Task: estimate the r2SCAN result for Rb2KMnF6 in #139.
Answer: net spin moment 0.40 μB/atom

Task: estimate the r2SCAN+rVV10 result for ZrTiBr3Cl3 in #157 (ε_biax = +1% in the (0001) plane).
Answer: net spin moment 0.04 μB/atom

Task: estimate the SCAN result for CoNi2Cu3 in #47.
Answer: net spin moment 0.48 μB/atom

Q: What does PBE give for Co9Cu5 in #156?
A: The net spin moment is 1.03 μB/atom.

Q: What does PBE give for PbMnAs2 in #160 (at 4 gigapascals)?
A: The net spin moment is 0.89 μB/atom.

Q: What does PBEsol give for CoFe in Cmmm?
A: The net spin moment is 2.14 μB/atom.
In the lab, CoFe (ordered CsCl type, Pm-3m) shows a saturation moment per atom of 2.5 μB (298 K, atomically ordered, approximate value).

Q: What does HSE06 give for MnSnCl6 in #146 (ε_biax = +2% in the (0001) plane)?
A: The net spin moment is 0.62 μB/atom.

Q: What does WC give for RuCo in #166 (lattice fixed to that of RuIr)?
A: The net spin moment is 0.71 μB/atom.

Q: What does PBEsol give for Eu2GaAl3 in R-3m (-2.25% biaxial strain in the (0001) plane, other dimensions held)?
A: The net spin moment is 2.31 μB/atom.

Task: estimate the PBEsol result for Fe3CoPt3Ni in #10.
Answer: net spin moment 1.49 μB/atom

Task: estimate the LDA result for Rh2Cu in #140 (ε_biax = +1% in the (100) plane).
Answer: net spin moment 0.45 μB/atom

Q: What does PBEsol give for CrNbO4 in I-4m2?
A: The net spin moment is 0.49 μB/atom.

Task: estimate the PBE result for VSnTe4 in #10 (lattice fixed to that of VPtTe4) (remark: doubtful: the run may have ended in a false, metastable or unconverged electronic or spin state).
Answer: net spin moment 0.00 μB/atom

Task: estimate the PBE result for Zr2Fe3In3Sn in #193.
Answer: net spin moment 0.69 μB/atom

Q: What does r2SCAN give for ordered CoSi0.5Ge0.5 in #123 (uniaxial strain ε = -2% along [110])?
A: The net spin moment is 0.46 μB/atom.

Q: What does PBEsol give for RuCo3 in R-3m (-2% biaxial strain in the (0001) plane)?
A: The net spin moment is 1.00 μB/atom.